Simulation summary

Q: What does the Bethe-Salpeter equation for an X-ray absorption spectrum (on r²SCAN's bands) give for Mg$_{2}$Si$_{2}$As$_{3}$P (C2, #5)?
A: The Bethe–Salpeter P 1s photoabsorption cross section at the lowest-energy peak is 0.24 Mb.

Task: estimate the the Bethe-Salpeter equation for an X-ray absorption spectrum (on r²SCAN's bands) result for Li$_{3}$Bi$_{5}$P$_{6}$O$_{24}$ (P1, #1) (element: P, site: P3) (remark: at one of P's 6 sites).
Answer: Bethe–Salpeter P 1s photoabsorption cross section at the lowest-energy peak 0.79 Mb

Task: estimate the the Bethe-Salpeter equation for an X-ray absorption spectrum (on r²SCAN's bands) result for CdBaK$_{2}$P$_{2}$ (Pmc2$_{1}$, #26) (remark: at one of P's 2 sites).
Answer: Bethe–Salpeter P 1s photoabsorption cross section at the lowest-energy peak 0.25 Mb

Q: What does the Bethe-Salpeter equation for an X-ray absorption spectrum (on r²SCAN's bands) give for GaSr$_{3}$Na$_{3}$P$_{4}$ (P6$_{3}$mc, #186) (remark: at one of P's 2 sites)?
A: The Bethe–Salpeter P 1s photoabsorption cross section at the lowest-energy peak is 0.22 Mb.